[r²SCAN+rVV10] Ge2PbCl7F (Cm): mean distance from the Pb site to its first shell of neighbours = 2.386 Å
[r²SCAN] MnBPb (P2₁/m): mean distance from the Pb site to its first shell of neighbours = 3.060 Å
[HSE] Pb₃MoO₆ (C2/m): mean distance from the Pb site to its first shell of neighbours = 2.546 Å
[r²SCAN] Ge₂Pb₇C₃ (Cm): mean distance from the Pb site to its first shell of neighbours = 2.742 Å
[HSE] CaPb₂O₅ (C2/c): mean distance from the Pb site to its first shell of neighbours = 2.112 Å
[rVV10] red lead (P2₁/c): mean distance from the Pb site to its first shell of neighbours = 2.242 Å
[r²SCAN+rVV10] Pb₂SbTe₂Se (Pm): mean distance from the Pb site to its first shell of neighbours = 3.159 Å